DFT results

TiNbRu3Ga (Amm2), -1.5% uniaxial strain along [001]; GGA-PBEsol; volume: 14 Å³ per atom
CdPb3SSe3 (Imm2), +0.5% (001) biaxial strain; GLLB-SC; calculated band gap: 1.6 eV
zinc-blende Si0.5Ge0.5 (F-43m), +2.4% (110) biaxial strain; HSE06; calculated smallest direct gap: 1.913 eV; energy relative to the unstrained cell: 15.22 meV/atom; mean in-plane stress, positive in tension: 4.493 GPa
ScYC (P2/m), +2.4% axial strain in the [010] direction; GGA-PBEsol; lowest optical phonon at the zone centre (negative if imaginary): 127.9 cm⁻¹
InGaNBi (Pmn2_1); r²SCAN; volume: 22 Å³ per atom
Nb2PdTe6 (C2/m); r²SCAN+rVV10 (remark: without LO-TO splitting); top optical phonon: 242 cm⁻¹
Zr2Ta4C3 (P31m); HSE06; volume: 15 Å³ per atom
Co3FeCa2Si2P2 (C2), +2.4% (001) biaxial strain; mTASK; calculated band gap: 0.0 eV
MnNb2Ta2 (Fmmm); HISS; density of states within about 0.4 eV of the Fermi level: 0.682 states/eV per atom
HfTi3C4 (Cmmm), on the lattice of NbTi3C4; r²SCAN; density of states within about 0.2 eV of the Fermi level: 0.127 states/eV per atom
Ag2BaTe2 (I4/mmm); r²SCAN; calculated band gap: 1.2 eV
CrMoV2 (F-43m), -1.5% (001) biaxial strain; HSE06; calculated band gap: 0.0 eV